First-principles data

formula & space group & method & result \\
\hline
Mg1 O3 Zr1 & #148 & G0W0 from r2SCAN (with r2SCAN's spin-orbit coupling added) & computed minimum direct band gap (G0W0+SOC) 7.04 eV; computed minimum direct gap minus fundamental gap from G0W0 with spin-orbit coupling 0.02 eV \\
Ge1 Sc5 Se5 & #12 & r²SCAN & bulk elastic modulus 73 GPa \\